First-principles data

InCl, (001)-oriented slab, about 9 Å thick, with Au for the outermost In by HSE06 => electron affinity (EA) 3.26 eV